DFT results

When polar orthorhombic (Pca21) HfO$_2$ with Ba on 6.25% of the cation sites and compensating vacancies on 3.12% of the O sites (zero stress, single Hf$_{30}$Ba$_2$O$_{62}$ SQS, single domain, axis 1 ∥ long axis, axis 3 ∥ P (fluorite reference)) is calculated with LDA (remark: not checked against measurements), the elastic constant C44 is 91 GPa, the elastic constant C55 is 87 GPa and the elastic constant C66 is 114 GPa. When an O atom (bonded to 1 In, 1 Ga and 1 Zn; 3.65 Å from the defect) at interstitial H (charge +1; as a hydroxyl; nearest metals Ga at 2.3 Å, Zn at 2.6 Å, In at 2.6 Å, Zn at 3.1 Å and Zn at 3.4 Å) in a-InGaZnO$_4$ (low density, 5.24 g/cc) is calculated with HSE06 on r²SCAN geometries (remark: such values missed their lab check; a learned potential made the glass), the quadrupole coupling C_Q of ¹⁷O is 5.37 MHz. When the reaction O-H* + Si2H6 → O-SiH2(SiH3)* + H2 on a-Si$_2$N$_2$O with NH$_2$, OH and NH surface densities of 1.7, 3.4 and 3.4 nm⁻² (cell footprint 1.18 nm²) is calculated with ωB97M-V//r²SCAN+rVV10 (remark: not checked against measurements; its edge-sharing tetrahedra may be unusually reactive; one patch of a glass that a learned potential made; the slab has a lower form), the reaction energy (from the separated reactants to the adsorbed products) is -0.99 eV and the reaction energy (from the separated reactants to the separated products) is -1.01 eV. We ran r²SCAN+rVV10 on a free-standing (001) film of 12 cation layers cut from polar orthorhombic (Pca21) ZrO2 (polar axis c, with 2 H2O taken up on each face and 1 × (H⁺ taken off on the positive face and H⁺ added on the negative face) per 27 Å² cell) (remark: not checked against measurements) and found that its mean bond length of O bound to 3 cations (at the polarization's negative face) is 2.11 Å, its mean Bader charge of O bound to 3 cations (at the polarization's negative face) is -1.32 e, its mean bond length of O bound to 4 cations (at the polarization's negative face) is 2.20 Å, its mean Bader charge of O bound to 4 cations (at the polarization's negative face) is -1.35 e, its mean bond length of OH bound to 1 cation (at the polarization's negative face) is 2.16 Å and its mean Bader charge of OH bound to 1 cation (at the polarization's negative face) is -0.70 e. When the gas-phase dissociative ionization e⁻ + Et2S2 → CH3CH2SS + C2H5⁺ + 2 e⁻ (parent molecule: diethyl disulfide) is calculated with CCSD(T)//ωB97X-D3(BJ) (remark: not checked against measurements), the thermochemical threshold energy at 0 K is 10.57 eV. When the gas-phase ion-pair formation e⁻ + GeMe(OH) → GeMe⁺ + OH⁻ + e⁻ is calculated with B2GP-PLYP-D3(BJ)//ωB97X-D3(BJ) (remark: not checked against measurements), the thermochemical threshold energy at 0 K is 9.62 eV. When Al-site Ge (Ge$_{\mathrm{Al}}$) in zincblende AlP in F$\bar{4}$3m (charge +1, defect conc. 1E20 cm-3, w/o free-carrier scattering) is calculated with HSE06 (partly with r²SCAN force constants) + T-matrix and Boltzmann transport (remark: the same calculation in r2SCAN missed its lab check on dopants that give free carriers; the defect's scattering is probably a little low), the lattice thermal conductivity at 300 K (free paths limited by boundaries to 20 nm) is 12.1 W/(m K), the lattice thermal conductivity at 300 K (free paths limited by boundaries to 100 nm) is 25.9 W/(m K) and the lattice thermal conductivity at 300 K (free paths limited by boundaries to 1000 nm) is 45.4 W/(m K). We ran r²SCAN+rVV10 on the reaction HfCp(NMe2)3 → C11H22HfN3* + H* (by C-H scission; HfCp(NMe2)3 = (cyclopentadienyl)tris(dimethylamido)hafnium) at a full inhibitor layer of trichloro(propyl)silane (bound by Si(nPr)Cl3 → SiC3H7Cl2* + Cl*; 2.0 per nm²), less one molecule per cell, on clean copper (111) surface (cell footprint 1.48 nm²) (remark: not checked against measurements; an unconfirmed saddle; the inhibitors move aside, over an unknown barrier) and found that its transition-state energy (relative to the separated reactants) is -0.76 eV, its activation barrier (from the adsorbed state) is 0.76 eV and its shift of the transition-state energy by the inhibitor (inhibited less uninhibited surface, each at its best site) is -0.12 eV. We ran HSE06 on As in an interstitial position (As$_{\mathrm{i}}$) in corundum (Al$_2$O$_3$) (remark: a lower state may be missing; the guest may have taken a host atom's site; an unsure finite-size correction; the host's gap may be too narrow; this method missed its lab check) and found that its transition level above valence band (+5/+3) is 1.92 eV and its transition level below conduction band (+5/+3) is 6.19 eV. We ran ωB97M-V//ωB97X-D3(BJ) on an intermediate in the gas-phase ligand-exchange reaction NbI$_5$ + Al(CH$_3$)$_3$ → Nb(CH$_3$)I$_4$ + Al(CH$_3$)$_2$I (total spin 0, having both the existing and the new bonds) (remark: not checked against measurements) and found that its enthalpy at 298 K relative to the separated reactants is -57.4 kJ/mol. We ran HSE06 on C_i near the SiO$_2$/4H-SiC interface, polar (0001) and (000-1) faces (0.5 Å into the 4H-SiC from interface 1, the Si face, (0001), of 4H-SiC against SiO$_2$, bonded to 2 C + 1 Si at charge +2, bonded to 1 C + 3 Si at charge -2) (remark: one site in one model; a lower state of another sort isn't counted; its depth differs with its charge; this method missed its lab check) and found that its effective correlation energy U (charge -1) is 0.85 eV. We ran rev-vdW-DF2 on CH$_3$OH(ads) → CH$_3$O(ads) + H(ads) on Rh(111) at a CH$_2$CHCH$_2$ precoverage of 3.0 nm⁻² (1.01 nm² of surface per periodic cell) (remark: this method missed its lab check on clean surfaces' barriers; it binds differently on the clean surface) and found that its energy of the transition state less that on the clean surface, both relative to the gas is 0.01 eV.